We ran PBEsol on CsCdSb(SO4)3 (P63) and found that its D_calc is 3.64 g cm⁻³.

As measured, AgAlS2 (chalcopyrite, I-42d) has a density of 3.94 g/cm³. When AgAlS2 (Ibam) is calculated with r2SCAN+D4, the D_calc is 4.00 g cm⁻³.